{"formula": "AgRu2Ge", "sg": "P2_1", "xc": "r²SCAN", "volume per atom [Å^3/atom]": 14.9}
{"formula": "Ti3Cu4O8", "sg": "P2/m", "case": "(12-1) slab", "xc": "r²SCAN", "ionization energy [eV]": 5.42}
{"formula": "PtPdMn", "sg": "P4/mmm", "case": "(103) slab", "xc": "r²SCAN", "E_surf [J/m2]": 1.90}
{"formula": "FeZn2LiTe4", "sg": "I-42m", "xc": "r2SCAN+rVV10", "modulus of rigidity [GPa]": 15, "Young's modulus (Y) [GPa]": 41}
{"formula": "Be19B2C9", "sg": "P6_3mc", "xc": "r2SCANh", "computed E_g (direct) [eV]": 2.55, "crystal density [g cm⁻³]": 2.47, "energy relative to competing phases [meV per atom]": 38}
{"formula": "NbScO3", "sg": "Cmc2_1", "xc": "r²SCAN", "ΔE_f [eV per atom]": -3.23}
{"formula": "BeWB", "sg": "P-6m2", "xc": "r²SCAN", "ΔE_f [eV per atom]": -0.29}
{"formula": "ZnCu2O2", "sg": "P4_12_12", "xc": "r²SCAN", "ΔE_f [eV per atom]": -0.90}